{"formula": "WO3", "sg": "P31m", "case": "(10-10) surface", "xc": "r2SCAN", "VBM depth below vacuum [eV]": 8.59}
{"formula": "RbErZnSe3", "sg": "Cmcm", "case": "(010) surface", "xc": "r²SCAN+rVV10", "remark": "4f levels left out", "VBM depth below vacuum [eV]": 3.26}
{"formula": "antimony triazide (Sb(N3)3)", "sg": "R-3", "case": "(0001) surface", "xc": "r²SCAN+rVV10", "VBM depth below vacuum [eV]": 7.06}
{"formula": "yttrium indium selenide (Y3InSe5)", "sg": "P2/m", "case": "(001) surface", "xc": "r²SCAN+rVV10", "VBM depth below vacuum [eV]": 7.17}
{"formula": "α-aluminium fluoride", "sg": "R-3c", "case": "(01-12) surface", "xc": "r2SCAN", "VBM depth below vacuum [eV]": 10.03}
{"formula": "cesium lanthanum zinc telluride (CsLaZnTe3)", "sg": "Cmcm", "case": "(010) surface", "xc": "r²SCAN+rVV10", "VBM depth below vacuum [eV]": 3.36}
{"formula": "Cd2SiSeF6", "sg": "I-42d", "case": "(102) surface", "xc": "r2SCAN", "VBM depth below vacuum [eV]": 7.79}
{"formula": "hafnium(IV) nitride (Hf3N4)", "sg": "Fd-3m", "case": "(100) surface", "xc": "r2SCAN", "VBM depth below vacuum [eV]": 4.69}
{"formula": "Ta4W2Re2O23", "sg": "R32", "case": "(0001) surface", "xc": "r²SCAN+rVV10", "VBM depth below vacuum [eV]": 9.20}
{"formula": "actinium titanium oxide (Ac4Ti3O12)", "sg": "R-3", "case": "(0001) surface", "xc": "r2SCAN", "VBM depth below vacuum [eV]": 5.06}
{"formula": "actinium boride (Ac2B15)", "sg": "R-3m", "case": "(0001) surface", "xc": "r2SCAN", "VBM depth below vacuum [eV]": 3.91}
{"formula": "stannous oxide (SnO)", "sg": "P4/ncc", "case": "(001) surface", "xc": "r²SCAN+rVV10", "VBM depth below vacuum [eV]": 5.48, "observed": "SnO (P4/nmm): ionisation energy 4.65 eV (film, p-type, measured in air, photoelectron spectroscopy in air)"}
{"formula": "K2Ni2Si2O7", "sg": "C2/m", "case": "(100) surface", "xc": "r²SCAN+U", "VBM depth below vacuum [eV]": 5.09}
{"formula": "KPb12MoS14", "sg": "R-3", "case": "(3-1-24) surface", "xc": "r2SCAN", "VBM depth below vacuum [eV]": 4.06}
{"formula": "YMgAlGeO6", "sg": "P21/c", "case": "(22-1) surface", "xc": "r2SCAN", "VBM depth below vacuum [eV]": 6.62}
{"formula": "Mg2RhSnSbO8", "sg": "C2", "case": "(100) surface", "xc": "r2SCAN", "VBM depth below vacuum [eV]": 5.07}
{"formula": "Tl2WO6", "sg": "P21/c", "case": "(100) surface", "xc": "r2SCAN", "VBM depth below vacuum [eV]": 7.33}
{"formula": "K2BaO2", "sg": "R-3m", "case": "(0001) surface", "xc": "r²SCAN+D4", "VBM depth below vacuum [eV]": 1.28}
{"formula": "cadmium gallate (CdGa2O4)", "sg": "R-3m", "case": "(10-11) surface", "xc": "r2SCAN", "VBM depth below vacuum [eV]": 5.94}
{"formula": "magnesium titanium nitride (MgTiN2)", "sg": "Pnma", "case": "(010) surface", "xc": "r2SCAN", "VBM depth below vacuum [eV]": 4.85}
{"formula": "Bi4O5F2", "sg": "P21", "case": "(10-1) surface", "xc": "r2SCAN", "VBM depth below vacuum [eV]": 5.49}
{"formula": "Ca2Cu(PO4)2", "sg": "C2/m", "case": "(001) surface", "xc": "r²SCAN+U+rVV10", "VBM depth below vacuum [eV]": 7.05}
{"formula": "LaY(BO3)2", "sg": "Pmn21", "case": "(120) surface", "xc": "r2SCAN", "VBM depth below vacuum [eV]": 5.55}
{"formula": "Ag2CdSn3Se2S6", "sg": "R-3m", "case": "(01-12) surface", "xc": "r²SCAN+rVV10", "VBM depth below vacuum [eV]": 5.51}